Crystal	Space group	System	Functional	Remark	Result
CuPt-ordered InAlP2	R3m	-	PET-OMAD-S (machine-learned potential)	-	volume per atom 22.8 Å³ per atom
Ti2GaAs3	P-6m2, #187	neutral Ga_i, 24 atoms/cell	PBEsol	doubtful: the cells may differ in a second way, such as a distortion that only some of them made, so their differences needn't come from the stated change	density of electronic states g(E) within roughly 0.4 eV on either side of the Fermi level 0.483 states/eV per atom
(11-20)-oriented hcp Re surface	-	9.7 Å slab	rVV10	-	density of electronic states g(E) within roughly 0.2 eV on either side of the Fermi level 0.726 states/eV per atom
NaGaTe2	I4/mcm	(101) surface, 7.8 Å film	r²SCAN	-	ionisation energy 5.18 eV
In2GaAl2As5	R3m, #160	-	PBEsol	-	a-axis lattice constant 4.128 Å; lattice constant c 50.71 Å; D_calc 4.846 g/cc; average nearest-neighbour interatomic distance 2.500 Å; shortest nearest-neighbor distance 2.447 Å
K2PtSi2	P-3m1	(11-20) surface, 8.6 Å film	revPBE	-	electron affinity 3.41 eV
PtNiGe2	Pmc21	(010) surface, 6.0 Å film	PBEsol	-	average nearest-neighbour interatomic distance 2.390 Å; separation of the film's two opposite outermost atomic planes 4.497 Å; shortest nearest-neighbor distance 2.372 Å
SnZnS2	R-3m, #166	As_S (next to 3 Zn), 1 of 16 replaced	rev-vdW-DF2	-	substitution energy E_sub 1.46 eV